Relaxed structures from a DFT study of a Ga vacancy near the interface of pseudomorphic Al0.5Ga0.5N on GaN(0001)

They can include metastable forms and reference structures, such as a clean host or a free molecule. Learned potentials proposed many of the starting structures, and made any amorphous part.

A periodic cell (Al40Ga119N160, charge +4, net moment 1 μB), relaxed in r2SCAN:
319
Lattice="12.7344 0 0 0 11.0283 0 0 0 25.6158" pbc="T T T"
N 3.19 1.821 0.677
N 6.387 1.825 0.717
N 9.565 1.84 0.683
N 0.011 1.852 0.738
N 1.594 4.6 0.686
N 7.99 4.599 0.678
N 11.169 4.596 0.742
N 0.012 7.347 0.694
N 3.18 7.36 0.734
N 6.387 7.359 0.677
N 9.568 7.354 0.725
N 1.597 10.109 0.725
N 4.783 10.102 0.676
N 7.976 10.108 0.723
N 11.153 10.111 0.682
N 4.792 4.596 0.792
Ga 3.154 3.647 1.25
Ga 1.592 0.913 1.319
Ga 4.787 0.905 1.294
Ga 7.99 0.914 1.319
Ga 11.151 0.916 1.317
Ga 6.434 3.654 1.263
Ga 9.577 3.67 1.317
Ga 1.59 6.428 1.328
Ga 7.977 6.437 1.308
Ga 11.157 6.437 1.332
Ga 4.791 6.486 1.27
Ga 0 9.187 1.315
Ga 3.191 9.206 1.322
Ga 6.379 9.198 1.307
Ga 9.572 9.193 1.324
Ga 0.021 3.683 1.353
N 1.598 0.919 3.29
N 4.798 0.91 3.272
N 7.982 0.919 3.294
N 11.16 0.923 3.296
N 3.197 3.65 3.295
N 6.417 3.663 3.296
N 9.583 3.677 3.299
N 1.609 6.41 3.336
N 7.971 6.433 3.289
N 11.156 6.432 3.304
N 4.785 6.456 3.307
N 0.007 9.182 3.293
N 3.193 9.198 3.3
N 6.378 9.187 3.288
N 9.567 9.19 3.294
N 0.063 3.694 3.36
Ga 4.804 4.591 3.444
Ga 0.012 1.838 3.918
Ga 3.202 1.809 3.867
Ga 6.387 1.813 3.878
Ga 9.572 1.838 3.911
Ga 8.004 4.606 3.892
Ga 11.175 4.602 3.919
Ga 0.002 7.353 3.911
Ga 3.179 7.372 3.896
Ga 6.398 7.36 3.893
Ga 9.568 7.357 3.91
Ga 1.588 10.11 3.899
Ga 4.791 10.104 3.901
Ga 7.979 10.105 3.893
Ga 11.152 10.112 3.91
Ga 1.665 4.587 3.954
N 3.184 1.597 5.798
N 6.375 1.82 5.859
N 9.557 1.847 5.883
N 0 1.855 5.894
N 7.984 4.609 5.868
N 11.199 4.604 5.893
N 6.375 7.341 5.869
N 9.55 7.347 5.881
N 12.728 7.346 5.882
N 3.16 7.386 5.875
N 1.568 10.112 5.876
N 4.789 10.102 5.88
N 7.973 10.1 5.865
N 11.138 10.114 5.878
N 1.778 4.541 6.101
Ga 1.541 0.91 6.524
Ga 4.81 0.903 6.523
Ga 8.007 0.878 6.519
Ga 11.138 0.914 6.525
Ga 9.619 3.673 6.522
Ga 7.977 6.443 6.536
Ga 11.133 6.439 6.535
Ga 6.399 9.225 6.517
Ga 9.561 9.182 6.521
Ga 12.708 9.2 6.52
Ga 3.162 9.264 6.519
Ga 6.678 3.498 6.605
Ga 12.721 3.642 6.596
Ga 1.569 6.557 6.581
Ga 4.759 6.779 6.618
N 2.98 4.277 6.745
N 3.007 4.076 8.009
N 6.334 3.676 8.444
N 1.551 0.93 8.472
N 4.771 0.927 8.464
N 7.937 0.929 8.467
N 11.12 0.929 8.475
N 9.512 3.683 8.466
N 12.66 3.672 8.515
N 7.941 6.441 8.474
N 11.115 6.44 8.483
N 1.547 6.499 8.492
N 4.759 6.479 8.473
N 3.166 9.211 8.472
N 6.364 9.197 8.463
N 9.533 9.198 8.473
N 12.701 9.208 8.469
Ga 4.78 4.641 9.038
Ga 9.534 1.846 9.131
Ga 7.961 4.626 9.146
Ga 1.427 4.676 9.126
Ga 9.534 7.371 9.137
Ga 12.668 7.393 9.15
Ga 1.544 10.081 9.14
Ga 4.782 10.076 9.135
Ga 7.956 10.118 9.136
Ga 11.111 10.126 9.133
Ga 3.159 1.557 9.2
Ga 6.36 1.82 9.155
Ga 12.684 1.838 9.164
Ga 11.076 4.614 9.154
Ga 3.138 7.39 9.166
Ga 6.393 7.38 9.152
N 1.573 4.601 11.03
N 4.725 4.588 10.97
N 3.164 1.845 11.052
N 6.346 1.844 11.072
N 9.531 1.847 11.067
N 12.708 1.84 11.089
N 7.93 4.602 11.065
N 11.109 4.603 11.086
N 3.159 7.362 11.08
N 6.347 7.357 11.07
N 9.524 7.357 11.076
N 12.711 7.362 11.078
N 1.57 10.116 11.073
N 4.76 10.119 11.064
N 7.936 10.115 11.073
N 11.124 10.117 11.071
Ga 1.548 0.918 11.744
Ga 7.95 0.923 11.73
Ga 11.111 0.919 11.744
Ga 3.153 3.691 11.71
Ga 6.337 3.685 11.704
Ga 9.522 3.676 11.744
Ga 12.703 3.681 11.727
Ga 1.563 6.445 11.736
Ga 4.753 6.435 11.705
Ga 7.941 6.44 11.742
Ga 11.116 6.443 11.736
Ga 3.166 9.204 11.736
Ga 6.352 9.196 11.743
Ga 9.533 9.197 11.729
Ga 12.705 9.198 11.746
Ga 4.775 0.917 11.751
N 6.372 3.703 13.636
N 4.79 6.446 13.637
N 1.61 0.943 13.663
N 4.727 0.907 13.68
N 7.972 0.943 13.661
N 11.094 0.907 13.688
N 0.017 3.702 13.655
N 3.136 3.662 13.651
N 9.499 3.662 13.685
N 1.545 6.416 13.675
N 7.911 6.419 13.682
N 11.157 6.458 13.666
N 3.201 9.213 13.662
N 6.319 9.176 13.684
N 9.566 9.214 13.663
N 12.689 9.179 13.688
Al 3.168 1.845 14.281
Ga 6.356 1.849 14.295
Al 9.534 1.843 14.287
Ga 12.717 1.846 14.3
Al 1.576 4.599 14.279
Ga 4.758 4.599 14.293
Al 7.939 4.6 14.279
Ga 11.126 4.602 14.298
Ga 3.171 7.353 14.292
Al 6.35 7.353 14.277
Ga 9.536 7.36 14.301
Al 12.718 7.356 14.284
Ga 1.579 10.112 14.304
Al 4.761 10.111 14.288
Ga 7.946 10.114 14.3
Al 11.126 10.114 14.287
N 3.141 1.826 16.162
N 9.506 1.822 16.169
N 0.02 1.859 16.241
N 6.385 1.861 16.237
N 1.551 4.578 16.161
N 4.792 4.615 16.234
N 7.911 4.578 16.162
N 11.161 4.614 16.241
N 6.32 7.335 16.161
N 12.693 7.336 16.167
N 3.204 7.371 16.235
N 9.568 7.372 16.244
N 1.612 10.131 16.244
N 4.732 10.096 16.168
N 7.977 10.13 16.243
N 11.099 10.093 16.169
Al 1.588 0.927 16.817
Ga 4.757 0.919 16.822
Al 7.953 0.926 16.817
Ga 11.124 0.917 16.822
Ga 3.165 3.675 16.824
Al 6.361 3.683 16.817
Ga 9.53 3.675 16.82
Al 12.73 3.683 16.816
Ga 1.574 6.431 16.821
Al 4.77 6.438 16.816
Ga 7.938 6.431 16.82
Al 11.137 6.439 16.816
Al 3.179 9.195 16.816
Ga 6.348 9.187 16.821
Al 9.545 9.196 16.818
Ga 12.716 9.188 16.823
N 1.623 0.943 18.705
N 7.987 0.943 18.705
N 0.032 3.7 18.704
N 6.395 3.7 18.706
N 4.805 6.454 18.705
N 11.173 6.456 18.703
N 3.213 9.211 18.704
N 9.581 9.213 18.705
N 4.738 0.904 18.775
N 11.107 0.904 18.773
N 3.148 3.661 18.776
N 9.513 3.661 18.773
N 1.556 6.416 18.774
N 7.921 6.417 18.774
N 6.33 9.172 18.773
N 12.698 9.174 18.774
Ga 0.003 1.846 19.342
Al 3.175 1.839 19.345
Ga 6.371 1.846 19.345
Al 9.543 1.839 19.341
Al 1.583 4.595 19.345
Ga 4.779 4.602 19.348
Al 7.95 4.595 19.344
Ga 11.146 4.603 19.341
Ga 3.187 7.358 19.345
Al 6.358 7.351 19.344
Ga 9.555 7.359 19.341
Al 12.726 7.352 19.341
Ga 1.595 10.116 19.342
Al 4.766 10.108 19.34
Ga 7.962 10.116 19.341
Al 11.134 10.11 19.342
N 3.148 1.822 21.241
N 9.518 1.82 21.235
N 1.56 4.576 21.241
N 7.925 4.576 21.24
N 6.331 7.332 21.24
N 12.7 7.333 21.235
N 4.74 10.091 21.234
N 11.109 10.091 21.235
N 0.032 1.859 21.305
N 6.4 1.86 21.31
N 4.807 4.615 21.315
N 11.176 4.615 21.305
N 3.216 7.371 21.31
N 9.584 7.371 21.305
N 1.623 10.129 21.306
N 7.992 10.129 21.303
Al 1.594 0.923 21.864
Ga 4.768 0.914 21.857
Al 7.968 0.923 21.861
Ga 11.137 0.916 21.861
Al 0.004 3.68 21.864
Ga 3.176 3.674 21.866
Al 6.374 3.681 21.869
Ga 9.548 3.672 21.86
Ga 1.582 6.431 21.861
Al 4.78 6.438 21.87
Ga 7.955 6.431 21.858
Al 11.149 6.437 21.866
Al 3.188 9.195 21.862
Ga 6.361 9.189 21.857
Al 9.558 9.194 21.862
Ga 12.726 9.186 21.861
N 1.629 0.941 23.768
N 4.748 0.897 23.828
N 8.006 0.94 23.764
N 11.118 0.902 23.831
N 0.043 3.698 23.767
N 3.158 3.659 23.85
N 6.41 3.7 23.783
N 9.53 3.658 23.831
N 1.561 6.415 23.833
N 7.935 6.416 23.829
N 4.815 6.454 23.785
N 11.187 6.453 23.771
N 3.223 9.212 23.766
N 6.341 9.173 23.826
N 9.595 9.213 23.765
N 12.705 9.169 23.832
Ga 0.008 1.846 24.379
Al 3.186 1.827 24.375
Ga 6.383 1.83 24.359
Al 9.56 1.838 24.385
Al 1.588 4.599 24.381
Ga 4.788 4.599 24.377
Al 7.978 4.599 24.377
Ga 11.159 4.599 24.381
Al 0.003 7.352 24.391
Ga 3.182 7.361 24.369
Al 6.381 7.357 24.375
Ga 9.567 7.358 24.372
Ga 1.597 10.112 24.371
Al 4.78 10.104 24.378
Ga 7.974 10.112 24.369
Al 11.148 10.111 24.386

A periodic cell (Al40Ga119N160, charge +4, net moment 1 μB), relaxed in r2SCAN:
319
Lattice="12.7344 0 0 0 11.0283 0 0 0 25.6158" pbc="T T T"
N 3.178 1.834 0.684
N 6.358 1.85 0.748
N 9.537 1.846 0.685
N 12.731 1.831 0.735
N 1.57 4.61 0.735
N 4.777 4.609 0.73
N 7.935 4.602 0.694
N 11.112 4.613 0.724
N 3.192 7.372 0.739
N 6.346 7.356 0.699
N 9.534 7.362 0.727
N 12.707 7.379 0.68
N 1.589 10.129 0.744
N 4.769 10.124 0.7
N 7.947 10.116 0.732
N 11.127 10.117 0.684
Ga 3.2 3.665 1.234
Ga 1.572 6.498 1.249
Ga 1.598 0.935 1.341
Ga 4.768 0.925 1.332
Ga 7.956 0.923 1.331
Ga 11.117 0.918 1.312
Ga 6.361 3.685 1.343
Ga 9.517 3.678 1.315
Ga 12.675 3.665 1.262
Ga 4.775 6.437 1.344
Ga 7.94 6.44 1.321
Ga 11.123 6.454 1.321
Ga 3.186 9.216 1.335
Ga 6.356 9.193 1.326
Ga 9.541 9.2 1.328
Ga 12.716 9.217 1.317
N 4.749 0.95 3.338
N 7.954 0.919 3.303
N 11.135 0.932 3.293
N 3.154 3.693 3.27
N 6.323 3.684 3.343
N 9.518 3.684 3.297
N 12.686 3.682 3.297
N 7.935 6.439 3.299
N 1.569 6.482 3.291
N 11.129 6.453 3.298
N 0.001 9.223 3.301
N 3.178 9.206 3.313
N 6.346 9.185 3.308
N 9.543 9.198 3.298
N 1.617 0.965 3.353
Ga 1.549 4.626 3.436
N 4.75 6.401 3.355
Ga 6.377 1.834 3.922
Ga 9.539 1.844 3.913
Ga 12.72 1.838 3.895
Ga 3.194 1.907 3.931
Ga 4.72 4.562 3.924
Ga 7.93 4.609 3.915
Ga 11.094 4.622 3.888
Ga 6.35 7.348 3.931
Ga 3.18 7.375 3.9
Ga 9.524 7.365 3.913
Ga 12.697 7.391 3.894
Ga 1.595 10.137 3.922
Ga 4.772 10.124 3.918
Ga 7.948 10.104 3.916
Ga 11.124 10.121 3.905
N 6.408 1.819 5.885
N 9.557 1.845 5.883
N 0.017 1.853 5.869
N 7.9 4.601 5.883
N 11.105 4.628 5.864
N 6.298 7.289 5.899
N 9.526 7.345 5.881
N 3.18 7.363 5.874
N 12.705 7.394 5.868
N 4.776 10.145 5.885
N 7.946 10.081 5.883
N 11.129 10.114 5.872
N 1.627 10.204 5.899
N 3.305 2.177 6.066
N 4.534 4.328 6.066
Ga 7.987 0.88 6.532
Ga 11.108 0.888 6.529
Ga 9.476 3.673 6.526
Ga 7.935 6.435 6.536
Ga 11.108 6.464 6.54
Ga 6.36 9.164 6.529
Ga 9.537 9.177 6.527
Ga 3.208 9.263 6.541
Ga 12.725 9.285 6.528
Ga 4.876 0.916 6.567
Ga 1.604 1.011 6.579
Ga 12.391 3.516 6.622
Ga 6.403 3.602 6.567
Ga 4.71 6.401 6.581
Ga 1.567 6.821 6.627
N 3.531 3.477 6.67
N 3.319 3.598 8.101
N 1.611 0.923 8.489
N 4.822 0.894 8.484
N 7.985 0.905 8.477
N 11.165 0.919 8.468
N 6.409 3.649 8.486
N 0.012 3.668 8.453
N 9.573 3.672 8.466
N 1.606 6.433 8.453
N 4.778 6.418 8.491
N 7.968 6.425 8.477
N 11.15 6.435 8.475
N 0.019 9.19 8.466
N 3.195 9.181 8.477
N 6.379 9.173 8.472
N 9.565 9.185 8.474
Ga 1.603 4.592 9.02
Ga 3.231 1.777 9.092
Ga 9.567 1.831 9.135
Ga 4.85 4.591 9.095
Ga 7.992 4.599 9.144
Ga 6.393 7.349 9.138
Ga 9.547 7.357 9.138
Ga 1.604 10.095 9.142
Ga 4.804 10.081 9.145
Ga 7.973 10.096 9.135
Ga 11.146 10.104 9.135
Ga 0.01 1.804 9.16
Ga 6.411 1.813 9.158
Ga 11.125 4.619 9.154
Ga 3.218 7.36 9.163
Ga 12.707 7.367 9.151
N 3.206 1.85 11.014
N 1.636 4.575 10.955
N 4.776 4.575 11.02
N 0.012 1.833 11.073
N 6.385 1.827 11.082
N 9.57 1.834 11.068
N 7.978 4.591 11.072
N 11.16 4.591 11.072
N 0.018 7.346 11.066
N 3.192 7.346 11.075
N 6.379 7.344 11.068
N 9.561 7.345 11.074
N 1.605 10.106 11.071
N 4.788 10.103 11.072
N 7.968 10.099 11.074
N 11.16 10.105 11.067
Ga 1.613 0.919 11.713
Ga 4.792 0.913 11.727
Ga 7.981 0.907 11.73
Ga 11.149 0.91 11.74
Ga 0.026 3.674 11.699
Ga 3.2 3.667 11.715
Ga 6.385 3.667 11.716
Ga 9.562 3.665 11.741
Ga 1.606 6.416 11.71
Ga 4.792 6.422 11.714
Ga 7.97 6.428 11.739
Ga 11.151 6.434 11.73
Ga 0.011 9.19 11.739
Ga 3.197 9.191 11.732
Ga 6.38 9.182 11.74
Ga 9.563 9.186 11.726
N 1.64 0.938 13.644
N 0.052 3.697 13.632
N 6.405 3.694 13.649
N 4.816 6.441 13.646
N 4.75 0.9 13.671
N 8.002 0.934 13.662
N 11.125 0.9 13.683
N 3.16 3.656 13.656
N 9.533 3.656 13.683
N 1.571 6.401 13.656
N 7.938 6.413 13.684
N 11.184 6.449 13.659
N 3.223 9.203 13.66
N 6.344 9.169 13.684
N 9.593 9.207 13.661
N 12.716 9.169 13.681
Ga 0.016 1.84 14.285
Al 3.194 1.837 14.276
Ga 6.378 1.837 14.29
Al 9.562 1.835 14.284
Al 1.604 4.591 14.276
Ga 4.786 4.592 14.291
Al 7.968 4.593 14.279
Ga 11.158 4.594 14.29
Al 0.012 7.347 14.275
Ga 3.194 7.345 14.287
Al 6.375 7.348 14.279
Ga 9.561 7.352 14.297
Ga 1.604 10.11 14.294
Al 4.784 10.107 14.279
Ga 7.97 10.106 14.297
Al 11.153 10.106 14.283
N 3.156 1.822 16.16
N 9.525 1.818 16.168
N 0.038 1.858 16.232
N 6.401 1.855 16.236
N 1.566 4.575 16.159
N 4.808 4.611 16.236
N 7.931 4.574 16.164
N 11.182 4.611 16.235
N 6.337 7.331 16.164
N 12.711 7.331 16.161
N 3.217 7.367 16.233
N 9.587 7.368 16.242
N 1.627 10.129 16.238
N 4.747 10.092 16.164
N 7.994 10.125 16.242
N 11.117 10.09 16.167
Al 1.603 0.924 16.813
Ga 4.772 0.915 16.818
Al 7.969 0.922 16.813
Ga 11.142 0.915 16.817
Al 0.012 3.679 16.814
Ga 3.18 3.671 16.821
Al 6.376 3.678 16.813
Ga 9.549 3.672 16.817
Ga 1.59 6.427 16.82
Al 4.784 6.435 16.813
Ga 7.955 6.428 16.817
Al 11.155 6.435 16.812
Al 3.193 9.193 16.81
Ga 6.363 9.185 16.818
Al 9.561 9.193 16.815
Ga 12.732 9.184 16.818
N 1.629 0.943 18.705
N 7.994 0.942 18.703
N 0.038 3.699 18.705
N 6.401 3.699 18.704
N 4.81 6.455 18.705
N 11.18 6.455 18.705
N 3.22 9.211 18.702
N 9.587 9.213 18.705
N 4.744 0.904 18.774
N 11.114 0.904 18.773
N 3.152 3.661 18.776
N 9.521 3.661 18.773
N 1.562 6.416 18.776
N 7.927 6.417 18.772
N 6.336 9.174 18.773
N 12.705 9.173 18.773
Ga 0.009 1.846 19.343
Al 3.18 1.839 19.343
Ga 6.376 1.845 19.34
Al 9.547 1.838 19.339
Al 1.588 4.596 19.346
Ga 4.784 4.602 19.343
Al 7.955 4.596 19.339
Ga 11.151 4.602 19.342
Ga 3.192 7.36 19.343
Al 6.363 7.353 19.34
Ga 9.558 7.359 19.339
Al 12.731 7.352 19.342
Ga 1.601 10.116 19.339
Al 4.772 10.109 19.34
Ga 7.966 10.116 19.341
Al 11.139 10.11 19.339
N 3.147 1.825 21.243
N 9.511 1.822 21.236
N 1.554 4.581 21.247
N 7.919 4.58 21.236
N 6.329 7.337 21.236
N 12.698 7.337 21.241
N 4.737 10.094 21.238
N 11.105 10.094 21.236
N 0.028 1.863 21.311
N 6.396 1.861 21.306
N 4.802 4.618 21.313
N 11.171 4.617 21.311
N 3.211 7.376 21.313
N 9.577 7.375 21.306
N 1.622 10.133 21.306
N 7.986 10.132 21.307
Al 1.593 0.926 21.862
Ga 4.768 0.918 21.861
Al 7.958 0.926 21.865
Ga 11.129 0.919 21.859
Al -0.001 3.684 21.87
Ga 3.172 3.677 21.866
Al 6.369 3.682 21.863
Ga 9.535 3.676 21.858
Ga 1.581 6.436 21.866
Al 4.778 6.443 21.863
Ga 7.946 6.433 21.861
Al 11.14 6.442 21.861
Al 3.185 9.201 21.866
Ga 6.356 9.19 21.863
Al 9.55 9.198 21.863
Ga 12.723 9.195 21.859
N 1.622 0.945 23.77
N 4.739 0.906 23.835
N 7.985 0.947 23.773
N 11.1 0.908 23.833
N 0.027 3.704 23.786
N 6.396 3.701 23.771
N 9.504 3.664 23.832
N 7.914 6.42 23.836
N 4.806 6.462 23.77
N 11.168 6.465 23.767
N 3.215 9.223 23.776
N 6.325 9.176 23.838
N 9.578 9.219 23.768
N 12.695 9.185 23.833
N 3.14 3.666 23.854
N 1.552 6.424 23.852
Al 3.178 1.835 24.377
Ga 6.366 1.847 24.383
Al 9.539 1.844 24.386
Ga 12.731 1.836 24.366
Al 1.578 4.605 24.389
Ga 4.783 4.609 24.364
Al 7.945 4.602 24.39
Ga 11.125 4.611 24.361
Ga 3.192 7.369 24.37
Al 6.358 7.359 24.393
Ga 9.541 7.365 24.373
Al 12.715 7.369 24.376
Ga 1.59 10.121 24.379
Al 4.771 10.118 24.394
Ga 7.955 10.118 24.377
Al 11.13 10.116 24.385

A periodic cell (Al40Ga119N160, charge +3), relaxed in r2SCAN:
319
Lattice="12.7344 0 0 0 11.0283 0 0 0 25.6158" pbc="T T T"
N 3.184 1.837 0.682
N 6.373 1.833 0.735
N 9.559 1.847 0.686
N 0.013 1.852 0.75
N 1.589 4.607 0.683
N 7.986 4.61 0.681
N 11.166 4.604 0.741
N 0.015 7.357 0.699
N 3.177 7.372 0.739
N 6.386 7.377 0.681
N 9.569 7.362 0.729
N 1.596 10.129 0.746
N 4.776 10.128 0.697
N 7.973 10.119 0.73
N 11.152 10.114 0.688
N 4.792 4.611 0.781
Ga 4.764 0.932 1.339
Ga 7.982 0.925 1.332
Ga 11.146 0.92 1.327
Ga 3.154 3.665 1.257
Ga 6.428 3.668 1.274
Ga 9.574 3.679 1.324
Ga 1.59 6.43 1.343
Ga 7.975 6.449 1.316
Ga 11.161 6.445 1.343
Ga 4.791 6.498 1.276
Ga 0.002 9.194 1.335
Ga 3.188 9.217 1.342
Ga 6.372 9.216 1.323
Ga 9.569 9.201 1.335
Ga 1.601 0.934 1.36
Ga 0.018 3.688 1.359
N 7.966 0.934 3.302
N 11.148 0.919 3.298
N 1.621 0.956 3.348
N 4.749 0.963 3.34
N 0.051 3.689 3.347
N 3.201 3.69 3.271
N 6.413 3.682 3.3
N 9.578 3.685 3.301
N 1.615 6.401 3.343
N 11.164 6.442 3.31
N 4.794 6.479 3.303
N 7.97 6.45 3.293
N 0.016 9.189 3.311
N 3.19 9.208 3.313
N 6.36 9.22 3.302
N 9.56 9.198 3.301
Ga 4.806 4.618 3.462
Ga 6.376 1.837 3.903
Ga 9.564 1.844 3.923
Ga 12.726 1.838 3.936
Ga 8.003 4.622 3.903
Ga 11.175 4.606 3.926
Ga 0.02 7.349 3.939
Ga 3.18 7.376 3.908
Ga 6.4 7.388 3.903
Ga 9.574 7.364 3.921
Ga 1.594 10.13 3.928
Ga 4.769 10.141 3.933
Ga 7.973 10.12 3.909
Ga 11.153 10.108 3.929
Ga 3.179 1.911 3.977
Ga 1.653 4.568 3.978
N 9.54 1.843 5.888
N 12.684 1.817 5.89
N 6.349 1.851 5.87
N 7.987 4.625 5.871
N 11.206 4.595 5.891
N 0.068 7.295 5.902
N 9.57 7.343 5.885
N 3.182 7.368 5.875
N 6.387 7.388 5.873
N 7.966 10.112 5.875
N 11.15 10.08 5.889
N 1.59 10.159 5.891
N 4.738 10.203 5.901
N 3.075 2.146 6.047
N 1.809 4.362 6.049
Ga 7.983 0.891 6.53
Ga 11.117 0.885 6.535
Ga 9.626 3.672 6.53
Ga 11.168 6.431 6.536
Ga 7.985 6.461 6.542
Ga 0.013 9.171 6.531
Ga 9.559 9.177 6.53
Ga 3.152 9.262 6.54
Ga 6.364 9.282 6.53
Ga 1.521 0.96 6.567
Ga 4.734 1.029 6.563
Ga 6.675 3.525 6.62
Ga 0.011 3.61 6.567
N 3.057 3.61 6.576
Ga 1.656 6.373 6.565
Ga 4.785 6.79 6.625
N 3.081 3.623 8.161
N 1.539 0.894 8.494
N 4.746 0.927 8.481
N 7.929 0.918 8.473
N 11.108 0.903 8.48
N 12.684 3.649 8.495
N 6.347 3.672 8.456
N 9.522 3.673 8.471
N 1.584 6.414 8.484
N 4.757 6.431 8.459
N 7.945 6.436 8.476
N 11.128 6.423 8.482
N 3.164 9.182 8.479
N 6.342 9.19 8.469
N 9.529 9.184 8.477
N 12.717 9.172 8.475
Ga 4.71 4.565 9
Ga 3.128 1.809 9.073
Ga 6.341 1.808 9.15
Ga 9.53 1.831 9.132
Ga 1.535 4.573 9.073
Ga 7.961 4.616 9.145
Ga 11.11 4.593 9.141
Ga 12.713 7.343 9.129
Ga 6.381 7.361 9.145
Ga 9.546 7.354 9.134
Ga 1.558 10.089 9.141
Ga 4.753 10.106 9.13
Ga 7.946 10.103 9.134
Ga 11.125 10.096 9.129
Ga 12.684 1.815 9.152
Ga 3.14 7.356 9.152
N 3.159 1.85 11.013
N 1.585 4.577 11.014
N 4.726 4.574 10.962
N 6.343 1.833 11.071
N 9.53 1.834 11.069
N 12.704 1.826 11.084
N 7.936 4.594 11.067
N 11.117 4.589 11.078
N 3.164 7.346 11.072
N 6.348 7.347 11.066
N 9.53 7.346 11.075
N 12.722 7.343 11.066
N 1.573 10.1 11.078
N 4.756 10.11 11.064
N 7.935 10.103 11.073
N 11.127 10.101 11.07
Ga 1.572 0.917 11.707
Ga 4.743 0.92 11.713
Ga 7.942 0.914 11.723
Ga 11.115 0.906 11.735
Ga 3.158 3.668 11.707
Ga 6.332 3.678 11.689
Ga 9.528 3.666 11.734
Ga 12.717 3.669 11.707
Ga 1.57 6.415 11.714
Ga 4.755 6.412 11.689
Ga 7.943 6.431 11.734
Ga 11.126 6.429 11.721
Ga 3.167 9.189 11.723
Ga 6.344 9.19 11.731
Ga 9.535 9.186 11.721
Ga 12.714 9.18 11.732
N 1.613 0.937 13.646
N 0.02 3.694 13.646
N 6.374 3.697 13.631
N 4.793 6.438 13.63
N 4.723 0.902 13.665
N 7.972 0.936 13.658
N 11.095 0.898 13.685
N 3.139 3.656 13.657
N 9.502 3.655 13.682
N 1.547 6.406 13.666
N 7.912 6.413 13.679
N 11.159 6.45 13.659
N 3.202 9.203 13.657
N 6.319 9.169 13.679
N 9.566 9.207 13.66
N 12.69 9.168 13.682
Al 3.168 1.838 14.269
Ga 6.349 1.841 14.278
Al 9.535 1.835 14.277
Ga 12.723 1.837 14.282
Al 1.579 4.591 14.269
Ga 4.76 4.593 14.284
Al 7.94 4.593 14.268
Ga 11.131 4.594 14.286
Ga 3.172 7.345 14.278
Al 6.349 7.347 14.267
Al 12.723 7.348 14.272
Ga 9.539 7.352 14.291
Ga 1.58 10.109 14.286
Al 4.76 10.109 14.271
Ga 7.945 10.107 14.29
Al 11.129 10.106 14.277
N 3.14 1.822 16.157
N 9.506 1.819 16.164
N 0.021 1.855 16.233
N 6.384 1.858 16.23
N 1.551 4.575 16.157
N 4.793 4.612 16.232
N 7.912 4.575 16.157
N 11.162 4.611 16.235
N 6.32 7.331 16.157
N 12.694 7.331 16.16
N 3.205 7.367 16.229
N 9.569 7.368 16.239
N 1.612 10.128 16.235
N 4.732 10.093 16.16
N 7.977 10.126 16.239
N 11.1 10.089 16.165
Al 1.587 0.923 16.807
Ga 4.756 0.917 16.812
Al 7.952 0.923 16.807
Ga 11.125 0.914 16.812
Ga 3.165 3.672 16.815
Al 6.36 3.679 16.809
Ga 9.531 3.672 16.812
Al 12.73 3.679 16.807
Ga 1.576 6.427 16.812
Al 4.769 6.436 16.809
Ga 7.938 6.428 16.812
Al 11.139 6.435 16.807
Al 3.179 9.193 16.804
Ga 6.347 9.185 16.812
Al 9.545 9.193 16.81
Ga 12.717 9.185 16.812
N 1.622 0.942 18.7
N 7.986 0.943 18.701
N 0.031 3.699 18.7
N 6.395 3.7 18.702
N 4.804 6.455 18.702
N 11.173 6.456 18.7
N 3.213 9.212 18.698
N 9.58 9.213 18.702
N 4.737 0.904 18.771
N 11.106 0.903 18.769
N 3.147 3.661 18.772
N 9.513 3.661 18.77
N 1.556 6.417 18.771
N 7.92 6.417 18.771
N 6.329 9.173 18.77
N 12.698 9.174 18.769
Ga 0.003 1.845 19.337
Al 3.174 1.839 19.34
Ga 6.369 1.846 19.34
Al 9.542 1.838 19.336
Al 1.583 4.595 19.339
Ga 4.778 4.603 19.342
Al 7.949 4.595 19.339
Ga 11.146 4.603 19.337
Ga 3.187 7.36 19.34
Al 6.357 7.352 19.34
Ga 9.554 7.359 19.337
Al 12.726 7.353 19.337
Ga 1.595 10.116 19.337
Al 4.765 10.109 19.336
Ga 7.961 10.117 19.337
Al 11.134 10.11 19.338
N 3.147 1.825 21.238
N 9.517 1.822 21.234
N 1.558 4.579 21.238
N 7.923 4.579 21.238
N 6.33 7.337 21.238
N 12.699 7.338 21.233
N 4.738 10.095 21.233
N 11.109 10.094 21.235
N 0.031 1.861 21.303
N 6.398 1.863 21.308
N 4.807 4.619 21.314
N 11.175 4.619 21.303
N 3.215 7.377 21.309
N 9.583 7.375 21.304
N 1.622 10.133 21.305
N 7.99 10.133 21.304
Al 1.593 0.926 21.865
Ga 4.766 0.918 21.859
Al 7.965 0.927 21.863
Ga 11.136 0.919 21.864
Al 0.003 3.682 21.864
Ga 3.175 3.677 21.865
Al 6.373 3.684 21.869
Ga 9.547 3.676 21.86
Ga 1.581 6.435 21.86
Al 4.779 6.443 21.87
Ga 7.953 6.436 21.859
Al 11.149 6.441 21.866
Al 3.186 9.201 21.867
Ga 6.358 9.194 21.86
Al 9.556 9.199 21.863
Ga 12.726 9.19 21.864
N 1.628 0.947 23.77
N 4.744 0.906 23.831
N 8.001 0.948 23.768
N 11.116 0.907 23.835
N 0.041 3.701 23.769
N 3.156 3.666 23.848
N 6.408 3.705 23.784
N 9.527 3.664 23.831
N 1.56 6.422 23.832
N 7.932 6.424 23.83
N 4.814 6.464 23.785
N 11.187 6.46 23.771
N 3.221 9.223 23.775
N 6.335 9.184 23.832
N 9.593 9.219 23.767
N 12.706 9.177 23.836
Ga 0.009 1.849 24.391
Al 3.183 1.836 24.383
Ga 6.375 1.837 24.373
Al 9.557 1.845 24.39
Al 1.586 4.606 24.384
Ga 4.787 4.608 24.379
Al 7.975 4.606 24.381
Ga 11.157 4.605 24.385
Al 0.004 7.359 24.398
Ga 3.18 7.369 24.377
Al 6.379 7.368 24.381
Ga 9.566 7.364 24.378
Ga 1.595 10.124 24.389
Al 4.776 10.118 24.395
Ga 7.972 10.119 24.378
Al 11.147 10.115 24.394
